Calculated properties

- Ca2CdZnSe2S2 (space group Pm), superlattice with a 2 + 2 repeat: PET-MAD-S 1.6+D3(BJ) (machine-learned potential) bulk modulus 47 GPa
- Ba3SrCa4Si4 (space group Pm): r2SCAN electron effective mass 0.28 m_e
- Sc6In2CN (space group P4/mmm), superlattice with a 1 + 1 repeat: r2SCAN density of states within about 0.4 eV of the Fermi level 0.361 states/eV per atom
- Rb2MnBr2Cl2 (space group I4/mmm), superlattice with a 1 + 1 repeat: HSE06 (remark: not the ground state) largest spin moment on one atom 4.603 μB